Simulation summary

HSEsol gives Ga8W in I4/mmm a density of states within about 0.2 eV of the Fermi level of 0.392 states/eV per atom.